First-principles data

According to TPSS, trigonal ordered Ti₀.₅Hf₀.₅VN₂ (P3m1, trigonal) has a DOS within ~0.2 eV of EF of 0.572 states/eV per atom.

According to MS0, orthorhombic Al₃La₂C (Imm2, orthorhombic) has a volume of 21 Å³/atom.

According to HISS+SOC, GaAl4N2P3 (I-4m2) (+1.6% biaxial strain in the (001) plane) has a computed minimum direct energy gap of 1.155 eV, an E_strain of 4.620 meV/atom and a mean biaxial stress (tension positive) of 2.924 GPa.

At the PET-OMat-S (machine-learned potential) level, orthorhombic Ir₂VTaO₈ (Immm, orthorhombic) (biaxially strained by +1% in the (001) plane) shows an E_strain of 3.799 meV/atom and a mean biaxial stress (tension positive) of 5.276 GPa.

At the HSE12s level, hexagonal Pt₅W (P6̄2m, hexagonal) (at a pressure of 4.5 GPa) shows a computed VBM–CBM gap of 0.0 eV.

At the PBEsol level, Mn2CoZn (P4mm) (at 2.5 GPa) (remark: doubtful) shows a magnetic moment per atom of 0.4 Bohr magnetons per atom.

At the PET-MAD-S 1.6 (machine-learned potential) level, tetragonal AgKH₂F₄ (I422, tetragonal) shows a volume of 12 Å³/atom.

According to r2SCAN, tetragonal Sc₂CaSe₄ (I422, tetragonal) (remark: without LO-TO splitting) has a maximum zone-center phonon frequency (no LO-TO splitting) of 331 1/cm.